{"compound": "NV⁻ in 3C-SiC with back C at (−1.7, −0.3, 0)% strain", "method": "VASP (PBE)", "spin-Hamiltonian parameter D [MHz]": 2179, "E (ZFS) [MHz]": 410, "isotropic part of the ¹³C hyperfine tensor at C1 [MHz]": 46.6, "dipolar hf parameter b (¹³C, C1) [MHz]": 28.2}